rubidium zinc phosphide RbZn₄P₃ (R3̄m, #166), donors: 5, acceptors: 5, bias: 0.3 | HSE06 with spin-orbit coupling, on the junction's k-mesh | theoretical bandgap of the junction crystal including SOC 1.16 eV